Computed values

Crystal & Symmetry & System & Method & Remark & Result & expt. \\
\hline
C9H6FNO3Te & P-1 & - & r2SCAN+D3(BJ)-ATM & doubtful & hole eff. mass (directional harmonic avg.) 2.769 mₑ & - \\
Ce1 Cs2 I6 & P$\bar{3}$m1 & - & DFT-r2SCAN & - & cell volume per atom 48 Å^3/atom & - \\
SbF$_3$ & P6$_3$/mmc & - & DFT-HSE06 & - & E$_{onset}$ (α = 10 μm⁻¹) 5.558 eV; power reflection coefficient at 589 nm 10.11 %; optical constant n at 589 nm 1.932; extinction coefficient at 589 nm 0.000; extinction coefficient at 193 nm 0.865 & SbF3 (Ama2): refractive index 1.62 (at 589 nm, middle principal value) \\
IrCo$_5$ & P-62m & +2.4% shear, axes [1-100] and [0001] & DFT-HSE06 & doubtful: the cell isn't fully relaxed & density of states N(E) averaged over approximately E$_F$ ± 0.2 eV 0.389 states/eV per atom; spin polarization near the Fermi level -35.07 %; maximum site-projected spin moment 2.180 Bohr magnetons; E$_{strain}$ -5.134 meV per atom; tangential stress 0.545 GPa & - \\
HfNb6C2N5 & Imm2 & - & DFT-HSE06 & doubtful: it includes the strain energy of another functional's geometry & ΔE$_f$ -1.0 eV atom⁻¹ & - \\
Zr$_2$Co$_2$Ni & Immm & - & DFT-r2SCAN & - & maximum distance from Co to its first-shell neighbors 2.763 Å & - \\
Ta$_4$IrZn$_3$ & Pmmm & - & DFT-HSE06 & - & cell volume per atom 16 Å^3/atom & - \\
InGaPAs & Pmm2 & +1.6% isotropic strain within the (001) plane & DFT-r2SCAN & - & hole eff. mass (directional harmonic avg.) 0.129 mₑ; E$_{strain}$ 3.838 meV per atom; mean in-plane stress σ$_∥$ (positive = tensile) 1.606 GPa & - \\